GaAlN2 in P3m1 was studied in GLLB-SC, where its calculated minimum direct band gap equals 4.107 eV.
Within DFT-PBEsol, Hf2Ti2AlN3 in P-3m1 (under biaxial strain of -0.75% in the (0001) plane) is found to have an a of 3.050 Å, a unit cell dimension c of 24.11 Å, a calculated density of 8.920 g/cc, an average nearest-neighbor distance of 2.232 Å, a shortest center-to-vertex distance in the N coordination polyhedron of 2.073 Å and a largest N–ligand distance in the first coordination shell of 2.238 Å.
cubic vacancy-ordered double perovskite Rb2TeI6 was studied in DFT (r2SCAN), where its cell volume per atom equals 45.3 Å3/atom.
Within DFT-PBEsol, V6PtPd in P4/mmm is found to have a density of states within about 0.2 eV of the Fermi energy of 1.297 states/eV per atom.